| crystal | symmetry | theory | remark | net magnetic moment [μB per atom] |
|---|---|---|---|---|
| MnNi2Sb2Sc | I-42d | r²SCAN | - | 0.69 |
| NaZnAl | Imma | r²SCAN | - | 0.00 |
| Co3Li7O10 | C2/m | r²SCAN+U | - | 0.00 |
| CoGaLa2O6 | R-3 | r²SCAN | - | 0.00 |
| Sr4VO5 | R-3m | r²SCAN+U+rVV10 | - | 0.00 |
| BrCl6Ga2Li | Fdd2 | r²SCAN+rVV10 | - | 0.00 |
| MgP2 | Pa-3 | r²SCAN | - | 0.00 |
| AlCuMg2Se4 | Pmn21 | r²SCAN+rVV10 | - | 0.00 |
| RbCu2As4 | P42/mmc | r²SCAN+rVV10 | - | 0.00 |
| CuHg2ITe2 | Cmc21 | r²SCAN+rVV10 | - | 0.00 |
| BaCu2Se4Zr | P2/c | r²SCAN | - | 0.00 |
| HfMgRb2S4 | C2 | HSEsol | - | 0.00 |
| La4NpN5 | I4/mmm | r²SCAN | the magnetic order is undecided | 0.31 |
| defect chalcopyrite CdIn2Te4 | - | HSEsol | - | 0.00 |
| NaBiO2 | Cc | rev-vdW-DF2 | - | 0.00 |
| B3Mo | P-6m2 | PBEsol | - | 0.00 |
| CrMgO4 | P3121 | PBE | - | 0.00 |
| CuMg2GaS4 | Pc | r²SCAN+rVV10 | - | 0.00 |
| Co5Mo7N12 | R-3 | r²SCAN | the magnetic order is undecided | 0.13 |
| TlInS2 | R-3m | rev-vdW-DF2 | - | 0.00 |
| P3RbZn4 | P4/mmm | PBE | - | 0.00 |
| MnPdTi | P4/nmm | r²SCAN | - | 0.00 |
| S2Si | I4122 | HSE06+D3 | - | 0.00 |
| As4SmZn3 | R3m | r²SCAN | 4f moments left out | 0.00 |